Computed values

Q: What does rVV10 give for IBr3Cl4 (Pm)?
A: The mean nearest-neighbor distance dNN(I) is 2.464 Å and the mean nearest-neighbor distance dNN(Br) is 2.315 Å.

Task: estimate the r²SCAN+D3(BJ) result for RbTaOI3Br (P1, #1).
Answer: mean nearest-neighbor distance dNN(I) 2.774 Å